Simulation summary

Calculations on the aqueous oxidation of the Si-H bond of Si(SiH3)3-H (a cluster model of silicon) by H2O2 (1 further explicit water, etchant at 1 mol/L, multistep oxidation) with ωB97M-V/C-PCM//B3LYP-D4 (remark: this method missed its lab check; the change with temperature is unreliable) yield a log10 of the Eyring rate per bond in s⁻¹ (80 °C, 1 mol/L of etchant) of -12.8.

With LC-ωPBE-D3(BJ)/SMD//B3LYP-D4, we obtain for the aqueous cleavage of the Ti-N bond of Ti(NH2)3-NHTi(NH2)3 (a cluster model of a nitrogen-rich nitride of Ti) by HF with H3O⁺ (pathway with the new ligand coordinating to the metal first, 3 additional explicit waters, preformed etchant complex at 1 mol/L) (remark: this method missed its lab check; the change with temperature is unreliable; the metal has fewer neighbors than in many solids, so may react far more easily than its film; the metal may hold too few waters; ωB97M-V's barriers on metals are below measured ones; forms with a further bridge, which can be much lower, were left out) a log10 of the Eyring rate per bond in s⁻¹ (80 °C, 1 mol/L of preassociated etchant) of 5.1.

With LC-ωPBE-D3(BJ)/SMD//B3LYP-D4, we obtain for peroxyacetic acid/HF oxidation of the Ge-H bond in the SiGe cluster model GeH<sub>2</sub>(SiH<sub>3</sub>)-H, in water (one-step oxidation by 1 molar preassociated etchant with 3 added explicit waters) (remark: this method missed its lab check; the change with temperature is unreliable; B3LYP-D4 and ωB97M-V disagree, so the saddle may be misplaced; ωB97M-V's barriers for Ge and SiGe are far above those from measured etch rates) a log10 of the Eyring rate per bond in s⁻¹ (80 °C, 1 mol/L of preassociated etchant) of -10.2.

With PBE0-D3(BJ)/SMD//B3LYP-D4, we obtain for the aqueous cleavage of the Ti-O bond of Ti(OH)3-OTi(OH)3 (a cluster model of TiO2) by water (6 further explicit waters, in pure water, hydrolysis) (remark: this method missed its lab check; the change with temperature is unreliable; the metal has fewer neighbors than in many solids, so may react far more easily than its film; the metal may hold too few waters; ωB97M-V's barriers on metals are below measured ones; forms with a further bridge, which can be much lower, were left out) a log10 of the Eyring rate per bond in s⁻¹ (80 °C, in pure water) of 4.7 and a log10 of the Eyring rate per bond in s⁻¹ (160 °C, in pure water) of 3.9.

Calculations on the reaction of HF with SiF<sub>3</sub>–NHBH<sub>2</sub> (model compound for SiBN) that cleaves the Si–N linkage in aqueous solution (1 M etchant, 3 more waters treated explicitly, associative channel) with DLPNO-CCSD(T)/CBS//B3LYP-D4 plus ωB97M-V/SMD solvation (remark: this method missed its lab check; the change with temperature is unreliable; ωB97M-V's Si-N barriers are far below those from measured etch rates) yield a log10 of the Eyring rate per bond in s⁻¹ (80 °C, 1 mol/L of etchant) of 4.2.

Calculations on OH⁻-mediated Si–Ge bond scission in the SiGe model cluster Si(SiH<sub>3</sub>)<sub>2</sub>(OH)-GeH<sub>3</sub> in water (1 M etchant, 3 more waters treated explicitly, associative channel) with PBE0-D3(BJ)/SMD//B3LYP-D4 (remark: this method missed its lab check; the change with temperature is unreliable; ωB97M-V's barriers for Ge and SiGe are far above those from measured etch rates) yield a log10 of the Eyring rate per bond in s⁻¹ (80 °C, 1 mol/L of etchant) of 4.3.

With PBE0-D3(BJ)/SMD//B3LYP-D4, we obtain for the aqueous cleavage of the Si-O bond of Si((CH2)3NH2)(OH)2-OSiH3 (a cluster model of a low-k film or a silane's monolayer) by acid hydrolysis with H3O⁺ (3 further explicit waters, etchant at 1 mol/L, associative path) (remark: this method missed its lab check; the change with temperature is unreliable) a log10 of the Eyring rate per bond in s⁻¹ (80 °C, 1 mol/L of etchant) of -1.2 and a log10 of the Eyring rate per bond in s⁻¹ (160 °C, 1 mol/L of etchant) of 1.2.

With PBE0-D3(BJ)/SMD//B3LYP-D4, we obtain for the two-HF aqueous cleavage of the Si-N bond in the SiO_xN_y model cluster Si(OSiH<sub>3</sub>)<sub>3</sub>-NHSiH<sub>3</sub> (microsolvated by 3 additional H2O, c(preassociated etchant) = 1 mol/L, associative path) (remark: this method missed its lab check; the change with temperature is unreliable; ωB97M-V's Si-N barriers are far below those from measured etch rates) a log10 of the Eyring rate per bond in s⁻¹ (80 °C, 1 mol/L of preassociated etchant) of 2.9.